First-principles data

Fe2O3 (R-3c, rhombohedral) / PBE+U / net spin moment 2.0 Bohr magnetons per atom [measured: Fe2O3 (γ): saturation moment per atom 0.46 μB]
TiVO4 (Cmmm) / DFT-PBEsol / net spin moment 0.2 Bohr magnetons per atom
NiFeI4 (P21/m, monoclinic), two-dimensional (2D) nanosheet, number of layers: 1 / DFT (LDA) / net spin moment 1.0 Bohr magnetons per atom
Ni2AuAg (C2/m), (010) surface, 8.3 Å film / DFT (r2SCAN) / net spin moment 0.3 Bohr magnetons per atom
TaErO4(100) slab (I-4m2, tetragonal), t_film = 4.0 Å / DFT-PBEsol / net spin moment 0.5 Bohr magnetons per atom
Zr, (10-10) film, about 11 Å thick, with Ti for the outermost Zr / DFT-PBEsol / net spin moment 0.3 Bohr magnetons per atom
CsTiICl2 (P4/mmm) / RPBE / net spin moment 0.4 Bohr magnetons per atom
MnFeNi2 (Pmmm) / DFT-PBEsol (remark: not the ground state) / net spin moment 1.2 Bohr magnetons per atom
PdCo2 (P-3m1), (10-10) surface, 9.1 Å film / DFT-PBE / net spin moment 1.3 Bohr magnetons per atom
Cu2CoTi (Pmmm, orthorhombic) / DFT-PBE / net spin moment 0.1 Bohr magnetons per atom
MnPSe3, two-dimensional (2D) nanosheet / HSEsol (remark: not the ground state) / net spin moment 1.0 Bohr magnetons per atom
Co2Sb(100) slab (P4/nmm, tetragonal), t_film = 9.3 Å / DFT (LDA) / net spin moment 0.6 Bohr magnetons per atom
TaVO4 (I-4m2, tetragonal) / DFT-PBE / net spin moment 0.3 Bohr magnetons per atom
FeSb(10-10) slab (P63/mmc, hexagonal), t_film = 13.7 Å / DFT-PBE / net spin moment 0.8 Bohr magnetons per atom
MoNi, (001) film, about 11 Å thick ({001} on the underlying tetragonal axes), with W for the outermost Mo / WC / net spin moment 0.0 Bohr magnetons per atom
NbTaV2O8 (Pmm2, orthorhombic) / HSE03 / net spin moment 0.3 Bohr magnetons per atom